Calculations on Mn on W's site in WSb2O6 (P-1) (site 2i at 0.23 0.27 0.01, in the growth that favours it most) with r2SCAN with HSE06 band edges (remark: further charges may be stable) yield a formation energy for E_F in the middle of the band gap of 2.74 eV.